{"formula": "Ta4FeP", "sg": "P4/mcc", "case": "Ni atom occupying a Fe lattice site, 1/4 substitution", "xc": "MS-PBEl", "D(E) averaged from about 0.4 eV below to about 0.4 eV above E_F [states/eV per atom]": 0.751}
{"formula": "CaY2Zn2", "sg": "P4/mbm", "case": "(100) surface, 12.3 Å film", "xc": "HISS", "remark": "doubtful: it includes the strain energy of another functional's geometry", "γ_surf [J m⁻²]": 1.0}
{"formula": "Ba2LaRuO6", "sg": "P-1", "case": "Na substituting for Ba, 1 in 6", "xc": "DFT-PBEsol", "remark": "not the ground state; doubtful: the cell isn't fully relaxed", "energy of substitution [eV]": 3.6}
{"formula": "Mg2Cd2S3Te", "sg": "P3m1", "case": "Sb atom occupying a Te lattice site, 1/4 substitution", "xc": "DFT-r2SCAN", "energy of substitution [eV]": 1.4}
{"formula": "CaLa2RhS6", "sg": "R-3", "xc": "DFT-r2SCAN", "D(E) averaged from about 0.4 eV below to about 0.4 eV above E_F [states/eV per atom]": 0.635}
{"formula": "BaCa2MgSe4", "sg": "Cmcm", "case": "Cl atom occupying a Se lattice site (next to 4 Ca), 1/16 substitution", "xc": "DFT-HSE06", "remark": "doubtful: it includes the strain energy of another functional's geometry", "energy of substitution [eV]": 0.5}
{"formula": "Sc5Bi", "sg": "Cmmm", "case": "(010) surface, 13.9 Å film", "xc": "DFT-HSE06", "calculated band gap E_g [eV]": 0.0}
{"formula": "VSe5", "case": "sheet", "xc": "TM", "spin polarization near E_F [%]": 32.12, "largest local spin magnetic moment μ_spin [Bohr magnetons]": 1.120}